Calculated properties

[CCSD(T)//ωB97X-D3(BJ)] gas-phase dissociative ionization e⁻ + InMe(OiPr) → InMe + OiPr⁺ (rearranged) + 2 e⁻ (remark: not checked against measurements): thermochemical threshold energy at 0 K = 7.63 eV